formula, space group, case, functional, result
ordered SrCaSi0.5Ge0.5, Imma, "+3% biaxial strain in (001), no Poisson relaxation", r2SCAN, "hole mass (harmonic mean over directions) 0.549 m_e; energy relative to the unstrained cell 11.23 meV/atom; mean in-plane stress, positive in tension 1.874 GPa"
ordered Sr0.5Ca0.5SO4, R-3, +1.6% axial strain along [0001] at fixed cross-section, PBEsol, "hole mass (harmonic mean over directions) 2.672 m_e; energy relative to the unstrained cell 0.304 meV/atom; uniaxial stress, positive in tension 1.045 GPa"